At the HISS level, Al3Pu (space group Pm-3m, cubic) (remark: not the ground state) shows an average volume per atom of 19 Å³/atom.
According to r2SCAN+D3(BJ), As2Te5 (space group C2/m, monoclinic) ((100) in-plane biaxial strain of +1%) has an average volume per atom of 32 Å³/atom.
At the optPBE-vdW level, Cu5Pt (space group C2/m, monoclinic) shows an average volume per atom of 13 Å³/atom.
According to PET-OMat-S (machine-learned potential), Cl2HgSSb2Se (space group Cm, monoclinic) (remark: doubtful: it relaxed to a cell whose proportions differ from the given one's by over 8%) has an average volume per atom of 32 Å³/atom.